Relaxed structures from a DFT study of MoCp2Cl2 adsorbed on Mo(110) precovered with 14.3 Zn per nm²

They can include metastable forms and reference structures, such as a clean host or a free molecule. Learned potentials proposed many of the starting structures, and made any amorphous part.

A slab (C10Cl2H10Mo101Zn25), relaxed in rev-vdW-DF2 with the first 50 atoms held:
148
Lattice="13.6343 0 0 -4.5448 12.8545 0 0 0 30" pbc="T T F"
Mo 0 0 6
Mo 2.727 0 6
Mo 5.454 0 6
Mo 8.181 0 6
Mo 10.907 0 6
Mo -0.909 2.571 6
Mo 1.818 2.571 6
Mo 4.545 2.571 6
Mo 7.272 2.571 6
Mo 9.998 2.571 6
Mo -1.818 5.142 6
Mo 0.909 5.142 6
Mo 3.636 5.142 6
Mo 6.363 5.142 6
Mo 9.089 5.142 6
Mo -2.727 7.713 6
Mo 0 7.713 6
Mo 2.727 7.713 6
Mo 5.454 7.713 6
Mo 8.181 7.713 6
Mo -3.636 10.284 6
Mo -0.909 10.284 6
Mo 1.818 10.284 6
Mo 4.545 10.284 6
Mo 7.272 10.284 6
Mo 0.909 1.286 8.226
Mo 3.636 1.286 8.226
Mo 6.363 1.286 8.226
Mo 9.089 1.286 8.226
Mo 11.816 1.286 8.226
Mo 0 3.856 8.226
Mo 2.727 3.856 8.226
Mo 5.454 3.856 8.226
Mo 8.181 3.856 8.226
Mo 10.907 3.856 8.226
Mo -0.909 6.427 8.226
Mo 1.818 6.427 8.226
Mo 4.545 6.427 8.226
Mo 7.272 6.427 8.226
Mo 9.999 6.427 8.226
Mo -1.818 8.998 8.226
Mo 0.909 8.998 8.226
Mo 3.636 8.998 8.226
Mo 6.363 8.998 8.226
Mo 9.089 8.998 8.226
Mo -2.727 11.569 8.226
Mo 0 11.569 8.226
Mo 2.727 11.569 8.226
Mo 5.454 11.569 8.226
Mo 8.181 11.569 8.226
Mo 10.908 0 10.45
Mo 7.271 2.572 10.45
Mo 0.001 7.711 10.45
Mo 0 0.001 10.451
Mo 2.725 0.002 10.453
Mo 5.453 0 10.452
Mo 8.182 0 10.452
Mo 1.813 2.574 10.454
Mo 4.542 2.573 10.451
Mo 9.997 2.572 10.454
Mo 12.722 2.576 10.456
Mo 0.906 5.142 10.456
Mo 3.635 5.142 10.45
Mo 6.366 5.143 10.455
Mo 9.09 5.142 10.461
Mo 11.813 5.143 10.463
Mo -2.724 7.712 10.454
Mo 2.73 7.711 10.45
Mo 5.459 7.71 10.454
Mo 8.184 7.708 10.457
Mo -3.636 10.283 10.451
Mo -0.91 10.284 10.451
Mo 1.819 10.283 10.452
Mo 4.546 10.281 10.453
Mo 7.272 10.282 10.451
Mo 0.904 1.286 12.637
Mo 3.629 1.286 12.635
Mo 6.353 1.274 12.617
Mo 9.082 1.274 12.619
Mo 11.812 1.274 12.616
Mo 5.444 3.848 12.622
Mo 2.724 3.857 12.632
Mo 1.825 6.433 12.627
Mo 4.545 6.427 12.633
Mo -1.81 9.009 12.622
Mo 0.92 9.01 12.613
Mo 3.643 8.997 12.633
Mo 6.367 9.001 12.633
Mo 9.095 9.014 12.615
Mo -2.727 11.574 12.632
Mo -0.001 11.573 12.638
Mo 2.728 11.567 12.64
Mo 5.455 11.567 12.636
Mo 8.181 11.57 12.635
Mo -0.001 3.858 12.651
Mo 8.173 3.852 12.652
Mo 10.902 3.858 12.672
Mo -0.904 6.433 12.655
Mo 7.272 6.425 12.657
Mo 10 6.427 12.68
Zn 5.474 0 14.827
Zn 7.244 2.527 14.802
Zn 10.023 2.483 14.792
Zn 12.744 2.505 14.819
Zn 1.82 2.565 14.829
Zn 4.538 2.566 14.827
Zn -1.768 5.083 14.82
Zn 0.972 5.143 14.811
Zn 3.635 5.135 14.833
Zn 6.296 5.124 14.806
Zn 9.057 5.157 14.829
Zn 2.761 7.708 14.829
Zn 5.472 7.71 14.828
Zn -2.726 7.791 14.796
Zn 0.068 7.751 14.799
Zn 8.171 7.781 14.803
Zn -0.924 10.288 14.829
Zn 1.807 10.271 14.825
Zn 4.538 10.278 14.825
Zn 7.262 10.295 14.835
Zn 9.981 10.305 14.836
Zn -4.525 12.84 14.835
Zn 3.663 12.844 14.831
Zn 6.391 12.834 14.835
Zn -1.801 12.851 14.826
Cl -1.815 6.127 17.117
Cl 8.829 4.624 17.235
H -0.92 3.637 17.945
H 8.18 7.22 17.97
H 10.337 2.442 18.052
H 10.575 8.369 18.173
C 12.039 3.664 18.798
C 8.833 7.152 18.837
C 10.778 3.028 18.856
C 10.103 7.766 18.945
Mo 10.385 5.376 19.081
C -1.397 4.403 20.001
C 8.579 6.389 20.02
C 10.153 3.342 20.097
C 10.694 7.378 20.177
H -0.502 4.956 20.271
H 7.659 5.865 20.258
H 9.202 2.955 20.451
H -1.977 7.708 20.557
C 11.084 4.164 20.827
C 9.726 6.562 20.866
H 10.979 4.473 21.86
H 9.808 6.212 21.888

A slab (C10Cl2H10Mo101Zn25), relaxed in rev-vdW-DF2 with the first 50 atoms held:
148
Lattice="13.6343 0 0 -4.5448 12.8545 0 0 0 30" pbc="T T F"
Mo 0 0 6
Mo 2.727 0 6
Mo 5.454 0 6
Mo 8.181 0 6
Mo 10.907 0 6
Mo -0.909 2.571 6
Mo 1.818 2.571 6
Mo 4.545 2.571 6
Mo 7.272 2.571 6
Mo 9.998 2.571 6
Mo -1.818 5.142 6
Mo 0.909 5.142 6
Mo 3.636 5.142 6
Mo 6.363 5.142 6
Mo 9.089 5.142 6
Mo -2.727 7.713 6
Mo 0 7.713 6
Mo 2.727 7.713 6
Mo 5.454 7.713 6
Mo 8.181 7.713 6
Mo -3.636 10.284 6
Mo -0.909 10.284 6
Mo 1.818 10.284 6
Mo 4.545 10.284 6
Mo 7.272 10.284 6
Mo 0.909 1.286 8.226
Mo 3.636 1.286 8.226
Mo 6.363 1.286 8.226
Mo 9.089 1.286 8.226
Mo 11.816 1.286 8.226
Mo 0 3.856 8.226
Mo 2.727 3.856 8.226
Mo 5.454 3.856 8.226
Mo 8.181 3.856 8.226
Mo 10.907 3.856 8.226
Mo -0.909 6.427 8.226
Mo 1.818 6.427 8.226
Mo 4.545 6.427 8.226
Mo 7.272 6.427 8.226
Mo 9.999 6.427 8.226
Mo -1.818 8.998 8.226
Mo 0.909 8.998 8.226
Mo 3.636 8.998 8.226
Mo 6.363 8.998 8.226
Mo 9.089 8.998 8.226
Mo -2.727 11.569 8.226
Mo 0 11.569 8.226
Mo 2.727 11.569 8.226
Mo 5.454 11.569 8.226
Mo 8.181 11.569 8.226
Mo 2.727 -0.001 10.45
Mo 5.456 0 10.449
Mo 1.817 2.573 10.447
Mo -1.818 5.142 10.45
Mo 8.182 7.711 10.447
Mo 4.543 10.284 10.449
Mo 7.271 10.285 10.45
Mo -0.001 0.001 10.452
Mo 8.181 0.002 10.451
Mo 10.906 0.003 10.453
Mo 4.543 2.574 10.45
Mo 7.267 2.577 10.46
Mo 9.993 2.574 10.455
Mo 12.723 2.572 10.451
Mo 0.912 5.143 10.454
Mo 3.639 5.141 10.466
Mo 6.36 5.142 10.466
Mo 9.086 5.141 10.455
Mo -2.724 7.712 10.451
Mo 0.006 7.71 10.455
Mo 2.732 7.707 10.46
Mo 5.456 7.71 10.45
Mo -3.635 10.284 10.452
Mo -0.908 10.281 10.453
Mo 1.818 10.282 10.451
Mo 0.901 1.277 12.62
Mo 3.622 1.264 12.596
Mo 6.354 1.273 12.62
Mo 9.086 1.283 12.636
Mo 11.813 1.287 12.638
Mo -0.009 3.848 12.62
Mo 2.719 3.849 12.648
Mo 10.905 3.858 12.632
Mo -0.906 6.427 12.632
Mo 7.279 6.435 12.649
Mo 10.008 6.436 12.619
Mo -1.815 8.997 12.637
Mo 0.913 9.001 12.637
Mo 3.645 9.01 12.621
Mo 6.377 9.02 12.595
Mo 9.098 9.008 12.618
Mo -2.726 11.568 12.644
Mo 0.001 11.565 12.636
Mo 2.727 11.569 12.63
Mo 5.453 11.573 12.635
Mo 8.18 11.57 12.643
Mo 5.449 3.855 12.687
Mo 8.175 3.859 12.664
Mo 1.824 6.425 12.663
Mo 4.55 6.428 12.687
Zn 0.022 0.007 14.826
Zn 2.752 0.01 14.831
Zn 1.791 2.54 14.817
Zn 4.516 2.468 14.789
Zn 7.273 2.497 14.798
Zn 10 2.569 14.823
Zn 12.719 2.573 14.828
Zn -1.816 5.141 14.833
Zn 0.846 5.121 14.808
Zn 3.609 5.093 14.834
Zn 6.386 5.189 14.831
Zn 9.156 5.164 14.806
Zn -2.719 7.71 14.829
Zn -0.001 7.716 14.823
Zn 8.21 7.747 14.814
Zn 2.726 7.785 14.799
Zn 5.484 7.819 14.785
Zn -0.925 10.289 14.826
Zn 1.799 10.305 14.833
Zn 4.522 10.303 14.84
Zn 7.246 10.275 14.831
Zn 9.976 10.276 14.826
Zn 0.931 12.836 14.84
Zn 3.655 12.833 14.833
Zn 6.379 12.85 14.826
Cl 6.678 4.758 17.232
Cl 3.353 5.561 17.241
H 5.586 2.339 18.021
H 6.9 7.408 17.977
H 4.317 8.038 18.038
H 3.012 2.989 18.18
C 6.237 7.238 18.822
C 5.115 2.817 18.876
C 4.865 7.575 18.855
C 3.747 3.159 18.962
Mo 5.031 5.191 19.101
C 6.583 6.576 20.037
C 5.782 3.265 20.058
C 4.31 7.128 20.089
C 3.52 3.846 20.187
H 6.825 3.093 20.308
H 7.577 6.246 20.325
H 3.289 7.282 20.423
H 2.561 4.202 20.552
C 5.391 6.549 20.843
C 4.777 3.868 20.89
H 4.921 4.194 21.912
H 5.337 6.237 21.878

A slab (C10Cl2H10Mo101Zn25), relaxed in rev-vdW-DF2 with the first 50 atoms held:
148
Lattice="13.6343 0 0 -4.5448 12.8545 0 0 0 30" pbc="T T F"
Mo 0 0 6
Mo 2.727 0 6
Mo 5.454 0 6
Mo 8.181 0 6
Mo 10.907 0 6
Mo -0.909 2.571 6
Mo 1.818 2.571 6
Mo 4.545 2.571 6
Mo 7.272 2.571 6
Mo 9.998 2.571 6
Mo -1.818 5.142 6
Mo 0.909 5.142 6
Mo 3.636 5.142 6
Mo 6.363 5.142 6
Mo 9.089 5.142 6
Mo -2.727 7.713 6
Mo 0 7.713 6
Mo 2.727 7.713 6
Mo 5.454 7.713 6
Mo 8.181 7.713 6
Mo -3.636 10.284 6
Mo -0.909 10.284 6
Mo 1.818 10.284 6
Mo 4.545 10.284 6
Mo 7.272 10.284 6
Mo 0.909 1.286 8.226
Mo 3.636 1.286 8.226
Mo 6.363 1.286 8.226
Mo 9.089 1.286 8.226
Mo 11.816 1.286 8.226
Mo 0 3.856 8.226
Mo 2.727 3.856 8.226
Mo 5.454 3.856 8.226
Mo 8.181 3.856 8.226
Mo 10.907 3.856 8.226
Mo -0.909 6.427 8.226
Mo 1.818 6.427 8.226
Mo 4.545 6.427 8.226
Mo 7.272 6.427 8.226
Mo 9.999 6.427 8.226
Mo -1.818 8.998 8.226
Mo 0.909 8.998 8.226
Mo 3.636 8.998 8.226
Mo 6.363 8.998 8.226
Mo 9.089 8.998 8.226
Mo -2.727 11.569 8.226
Mo 0 11.569 8.226
Mo 2.727 11.569 8.226
Mo 5.454 11.569 8.226
Mo 8.181 11.569 8.226
Mo 2.727 0 10.449
Mo -0.908 2.571 10.449
Mo 9.089 5.144 10.45
Mo 1.819 10.282 10.45
Mo -0.001 -0.001 10.45
Mo 5.452 0 10.451
Mo 8.181 0 10.452
Mo 1.819 2.572 10.45
Mo 4.544 2.574 10.453
Mo 7.271 2.571 10.452
Mo 10 2.571 10.451
Mo 0.905 5.147 10.456
Mo 3.631 5.145 10.454
Mo 6.36 5.144 10.45
Mo 11.813 5.143 10.453
Mo -2.725 7.713 10.464
Mo -0.002 7.713 10.464
Mo 2.724 7.713 10.456
Mo 5.454 7.713 10.451
Mo 8.184 7.713 10.456
Mo -3.632 10.278 10.456
Mo -0.906 10.282 10.453
Mo 4.548 10.281 10.45
Mo 7.277 10.281 10.454
Mo 6.364 12.852 10.453
Mo 0.909 1.285 12.634
Mo 3.635 1.288 12.635
Mo 6.362 1.288 12.64
Mo 9.09 1.283 12.64
Mo 11.817 1.282 12.635
Mo -0.005 3.841 12.611
Mo 8.171 3.845 12.615
Mo 10.899 3.843 12.616
Mo 2.722 3.854 12.635
Mo 5.447 3.857 12.634
Mo 4.542 6.428 12.633
Mo 7.263 6.42 12.624
Mo 3.644 9.006 12.624
Mo 6.365 8.998 12.633
Mo -2.722 11.585 12.612
Mo 0.009 11.583 12.616
Mo 2.737 11.58 12.615
Mo 5.46 11.568 12.634
Mo 8.185 11.571 12.635
Mo -0.912 6.427 12.678
Mo 1.815 6.428 12.658
Mo 9.993 6.423 12.656
Mo -1.815 8.998 12.678
Mo 0.915 9.002 12.655
Mo 9.092 8.997 12.658
Zn 2.7 0.018 14.835
Zn 5.428 0.006 14.832
Zn 13.616 0.015 14.835
Zn -0.884 2.554 14.835
Zn 1.835 2.556 14.835
Zn 4.558 2.574 14.825
Zn 7.29 2.579 14.826
Zn 10.023 2.565 14.831
Zn 0.915 5.069 14.808
Zn 3.623 5.141 14.828
Zn 6.342 5.143 14.828
Zn 9.046 5.099 14.803
Zn 11.824 5.056 14.787
Zn 0.03 7.681 14.831
Zn 2.789 7.727 14.808
Zn 5.453 7.713 14.833
Zn 8.118 7.699 14.809
Zn 10.876 7.745 14.832
Zn 1.859 10.328 14.802
Zn 4.564 10.284 14.827
Zn 7.282 10.284 14.828
Zn -3.644 10.356 14.808
Zn -0.92 10.372 14.786
Zn 3.617 12.848 14.826
Zn 6.348 12.853 14.826
Cl 10.698 7.126 17.221
Cl 0.232 8.295 17.218
H -1.468 4.863 17.945
H -1.19 10.585 17.94
H 0.991 5.843 18.235
H 9.975 9.616 18.169
C -1.102 5.377 18.83
C -1.581 10.074 18.817
C -2.894 9.564 18.94
C 0.207 5.891 18.987
Mo -1.355 7.722 19.105
C -1.869 5.692 19.995
C -0.845 9.753 19.998
H 10.747 5.373 20.197
C 0.289 6.566 20.233
C -3.012 8.892 20.187
H 0.17 10.066 20.225
H 1.173 7.042 20.646
H 9.723 8.425 20.579
C -0.989 6.402 20.88
C -1.75 9.05 20.864
H -1.225 6.686 21.899
H -1.54 8.769 21.889

A slab (C10Cl2H10Mo101Zn25), relaxed in rev-vdW-DF2 with the first 50 atoms held:
148
Lattice="13.6343 0 0 -4.5448 12.8545 0 0 0 30" pbc="T T F"
Mo 0 0 6
Mo 2.727 0 6
Mo 5.454 0 6
Mo 8.181 0 6
Mo 10.907 0 6
Mo -0.909 2.571 6
Mo 1.818 2.571 6
Mo 4.545 2.571 6
Mo 7.272 2.571 6
Mo 9.998 2.571 6
Mo -1.818 5.142 6
Mo 0.909 5.142 6
Mo 3.636 5.142 6
Mo 6.363 5.142 6
Mo 9.089 5.142 6
Mo -2.727 7.713 6
Mo 0 7.713 6
Mo 2.727 7.713 6
Mo 5.454 7.713 6
Mo 8.181 7.713 6
Mo -3.636 10.284 6
Mo -0.909 10.284 6
Mo 1.818 10.284 6
Mo 4.545 10.284 6
Mo 7.272 10.284 6
Mo 0.909 1.286 8.226
Mo 3.636 1.286 8.226
Mo 6.363 1.286 8.226
Mo 9.089 1.286 8.226
Mo 11.816 1.286 8.226
Mo 0 3.856 8.226
Mo 2.727 3.856 8.226
Mo 5.454 3.856 8.226
Mo 8.181 3.856 8.226
Mo 10.907 3.856 8.226
Mo -0.909 6.427 8.226
Mo 1.818 6.427 8.226
Mo 4.545 6.427 8.226
Mo 7.272 6.427 8.226
Mo 9.999 6.427 8.226
Mo -1.818 8.998 8.226
Mo 0.909 8.998 8.226
Mo 3.636 8.998 8.226
Mo 6.363 8.998 8.226
Mo 9.089 8.998 8.226
Mo -2.727 11.569 8.226
Mo 0 11.569 8.226
Mo 2.727 11.569 8.226
Mo 5.454 11.569 8.226
Mo 8.181 11.569 8.226
Mo 5.455 0 10.45
Mo -1.817 5.141 10.45
Mo 2.725 0.001 10.451
Mo 8.179 0.003 10.456
Mo 10.903 0.004 10.454
Mo 13.632 0.001 10.452
Mo 1.819 2.571 10.451
Mo 4.546 2.568 10.454
Mo 7.269 2.574 10.463
Mo 9.992 2.572 10.456
Mo 12.724 2.57 10.451
Mo 0.91 5.142 10.451
Mo 3.641 5.14 10.457
Mo 6.363 5.142 10.461
Mo 9.088 5.143 10.454
Mo -2.727 7.711 10.452
Mo 0.003 7.712 10.453
Mo 2.731 7.709 10.454
Mo 5.454 7.709 10.455
Mo 8.18 7.713 10.45
Mo -3.636 10.284 10.453
Mo -0.909 10.282 10.452
Mo 1.821 10.281 10.45
Mo 4.544 10.284 10.45
Mo 7.269 10.285 10.451
Mo 0.904 1.283 12.631
Mo 3.629 1.275 12.625
Mo 9.088 1.286 12.65
Mo 11.813 1.289 12.638
Mo 2.715 3.846 12.617
Mo -0.001 3.855 12.635
Mo 10.916 3.863 12.618
Mo -0.906 6.426 12.636
Mo 1.816 6.423 12.633
Mo 10.007 6.437 12.62
Mo -1.815 8.998 12.639
Mo 0.912 8.991 12.633
Mo 3.636 8.998 12.634
Mo 6.367 9.011 12.621
Mo 9.097 9.01 12.618
Mo -2.731 11.568 12.637
Mo -0.008 11.554 12.611
Mo 2.724 11.56 12.627
Mo 5.453 11.572 12.631
Mo 8.177 11.574 12.635
Mo 6.359 1.279 12.654
Mo 5.455 3.856 12.68
Mo 8.176 3.861 12.67
Mo 4.547 6.428 12.658
Mo 7.273 6.436 12.652
Zn 2.721 0.008 14.827
Zn 4.477 2.541 14.797
Zn 7.359 2.536 14.817
Zn -0.885 2.554 14.835
Zn 1.793 2.576 14.834
Zn 10.069 2.571 14.824
Zn -1.787 5.119 14.834
Zn 0.897 5.143 14.835
Zn 3.568 5.13 14.801
Zn 9.181 5.145 14.794
Zn 6.347 5.164 14.835
Zn -2.703 7.689 14.831
Zn 0.008 7.718 14.825
Zn 2.74 7.693 14.828
Zn 8.218 7.746 14.803
Zn 5.454 7.779 14.806
Zn 1.842 10.245 14.829
Zn -3.624 10.261 14.827
Zn -0.895 10.294 14.825
Zn 4.558 10.284 14.833
Zn 7.281 10.286 14.827
Zn -4.532 12.837 14.826
Zn 0.903 12.764 14.795
Zn 3.664 12.791 14.812
Zn 6.375 12.849 14.829
Cl 6.178 2.221 17.061
Cl 6.665 5.524 17.259
H 9.148 4.367 17.858
H 3.62 2.892 17.958
H 4.027 5.52 18.09
H 8.659 1.769 18.207
C 4.043 3.417 18.811
C 8.729 3.926 18.76
C 8.477 2.545 18.947
C 4.257 4.813 18.884
Mo 6.401 3.781 19.071
C 8.314 4.643 19.93
C 4.548 2.814 20
C 4.888 5.127 20.123
H 8.455 5.704 20.116
C 7.848 2.369 20.204
H 4.487 1.76 20.258
H 5.124 6.122 20.487
H 7.536 1.421 20.635
C 7.788 3.664 20.834
C 5.031 3.883 20.834
H 5.361 3.774 21.86
H 7.479 3.856 21.855
